First-principles data

rev-vdW-DF2 gives an ordered monolayer of the thiol C18H38S (R-SH → RS* + ½ H2, R = octadecyl) on unfunctionalized RuAl(110) (coverage 3.19 molecules nm⁻², 2 per surface cell) (remark: r2SCAN+rVV10's magnetism here may be an artefact) a number of gauche bonds in the tails of 0 per cell, a mean number of bonds to the surface of 2 per molecule and a mean bond length from the molecule's S to the surface's Ru of 2.34 Å.

rev-vdW-DF2 gives an ordered monolayer of the carboxylic acid C13H26O2 (R-COOH → RCOO* + H*, R = dodecyl, H* on a surface anion) on unfunctionalized RuO2(110) (coverage 3.4 molecules nm⁻², 2 per surface cell) (remark: r2SCAN+rVV10's magnetism here may be an artefact; without spin, though the layer may be magnetic) a number of gauche bonds in the tails of 0 per cell, a mean number of bonds to the surface of 1.5 per molecule and a mean bond length from the molecule's O to the surface's Ru of 2.08 Å.

rev-vdW-DF2 predicts that an ordered monolayer of the sulfonic acid C4H10O3S (R-SO3H → RSO3* + H*, R = butyl, H* on a surface anion) on bare GaN(10-10) (3.04 molecules per nm², 1 per cell) has a number of gauche bonds in the tails of 0 per cell, a mean number of bonds to the surface of 2 per molecule and a mean bond length from the molecule's O to the surface's Ga of 1.99 Å.